According to r²SCAN, tetragonal TmPt4Al (I4/mmm, No. 139) has a heat of formation of -1.18 eV per atom.
At the r²SCAN, of the electrons alone level, triclinic CdAlCl4 (P-1, No. 2) shows a birefringence Δn of 0.049 and a refractive index n of 1.743.
According to r²SCAN+rVV10, Tl4TiS4 (P21/c) has an average volume per atom of 27.8 Å^3/atom.
At the r²SCAN, of the electrons alone level, orthorhombic HgICl (Pmc21, No. 26) shows a birefringence Δn of 0.424 and a refractive index n of 2.162.
According to r²SCAN, cubic Li3Hg (Fm-3m, No. 225) has a total magnetic moment per atom of 0.00 μB per atom.
According to phonons alone in r²SCAN, at 300 K, rock-salt ScS (Fm-3m) has an electron MFP at 300 K from r²SCAN of 2.7 nm.
According to HSE, tetragonal CaThN2 (I41/amd, No. 141) has a total magnetic moment per atom of 0.00 μB per atom.
According to rev-vdW-DF2, orthorhombic Sn2SeS (Pmn21, No. 31) has a heat of formation of -0.50 eV per atom.